DFT results

α-quartz SiO2 (space group P3221, No. 154), (0001) facet, 12.7 Å thick film | DFT (PBEsol) | E_surf: 2.38 J m⁻² [expt.: SiO2 (quartz, P3121): mean surface energy 0.78 J/m² (powder)]
MgAg (space group R-3m), (11-20) surface, 6.0 Å film | EAM (force field) | E_surf: 0.70 J m⁻²
ordered Ga0.5Al0.5N (space group P3m1, No. 156), neutral native Al interstitial, calculated in a cell of 36 atoms | AM05 | total magnetization of the cell: 1 Bohr magnetons | maximum local spin moment: 0.317 Bohr magnetons
Ga4AlSb5 (space group Cm), neutral Sb vacancy (site 3 of 5), 30-atom cell | DFT (PBE) (remark: doubtful) | total magnetization of the cell: 0.333 Bohr magnetons | maximum local spin moment: 0.031 Bohr magnetons
ordered Hf0.5Zr0.5O2 (space group I41/a, No. 88), (110) facet, 7.1 Å thick film | RPBE | calculated band-gap energy: 3.58 eV
BaCaHfSnO6 (space group I-4) | DFT (PBEsol) (remark: doubtful: the cell and its end members may not have kept one structure) | excess enthalpy over a mechanical mixture of I-42m BaCaHf2O6 and I-42m BaCaSn2O6: -12.19 meV per atom
PbSiAsSb (space group R3m, No. 160), two-dimensional (2D) nanosheet, 1 layer thick | DFT (LDA) (remark: doubtful) | EA: 4.51 eV
ordered Cd0.6Hg0.4S0.4Te0.6 (space group Cm, No. 8) | PBE+D3(BJ) (remark: doubtful: it includes the strain energy of another functional's geometry) | heat of formation: -0.29 eV atom⁻¹
rutile-type OsO2, neutral B interstitial, in the oxygen-rich limit, using a cell of 24 atoms | DFT (r2SCAN) | E_f: 0.85 eV
Sc2SbAsSe4Te2 (space group Pm) | PBE+D3(BJ) | electron effective mass: 0.55 m₀
alpha-Ga2O3, Cd atom occupying a Ga lattice site, 12.5% Cd doping | DFT (PBEsol) | total magnetization of the cell: 0.998 Bohr magnetons | maximum local spin moment: 0.153 Bohr magnetons
Ge2MoCrTe6 (space group R3) | PBE+D3(BJ) | lattice constant a: 6.895 angstrom | lattice parameter c: 19.12 angstrom | density: 6.699 g/cm³ | mean distance to the closest neighbouring atom: 2.602 angstrom | mean layer spacing: 6.375 angstrom